Task: estimate the HSE06 on r2SCAN geometries result for an O atom (bonded to 3 In; 3.05 Å from the defect) at interstitial H (charge +1; as a hydroxyl; nearest metals Zn at 2.5 Å, In at 2.8 Å, In at 2.9 Å, In at 3.0 Å and In at 3.0 Å) in amorphous In-Ga-Zn oxide (In:Ga:Zn = 10:1:1) (remark: such values missed their lab check; a learned potential made the glass; the structure isn't a minimum in HSE06; includes a lasting rearrangement of the glass).
Answer: quadrupole coupling C_Q of ¹⁷O 3.75 MHz

Task: estimate the LAK on r2SCAN geometries result for an O atom (bonded to 3 In and 1 Zn; 2.91 Å from the defect) at interstitial H (charge -1; as H on metal; nearest metals In at 1.9 Å, In at 2.0 Å, Ga at 2.7 Å, In at 3.1 Å and Zn at 3.2 Å) in amorphous In-Ga-Zn-O (In:Ga:Zn = 2:3:1) (remark: such values missed their lab check; a learned potential made the glass; usually not the lowest form at this charge; includes a lasting rearrangement of the glass).
Answer: quadrupole coupling C_Q of ¹⁷O 3.11 MHz

Q: What does r2SCAN with semicore states give for an O atom (bonded to 3 Ga at 1.88 to 1.96 Å) in amorphous oxide of In and Ga in the atomic ratio 1:5 (undefected host, quenched structure no. 8) (remark: such values missed their lab check; a learned potential made the glass)?
A: The quadrupole coupling C_Q of ¹⁷O is 4.84 MHz.

Q: What does DFT-r2SCAN give for an O atom (bonded to 2 In and 2 Zn; 3.27 Å from the defect) at an O vacancy with one H 4.1 Å away (charge -1; as H on metal; the missing O was bonded to 1 In and 3 Zn; the metals nearest to the vacant site are In at 1.4 Å, Zn at 1.8 Å, Zn at 2.1 Å, Zn at 2.7 Å and Zn at 3.3 Å) in amorphous oxide of In and Zn in the atomic ratio 1:3 (remark: such values missed their lab check; a learned potential made the glass; it may ionize in a larger cell; metals trap two of the electrons, and in HSE06 such forms are almost never as stable as charge +1)?
A: The quadrupole coupling C_Q of ¹⁷O is 2.69 MHz and the field-gradient asymmetry η is 0.79.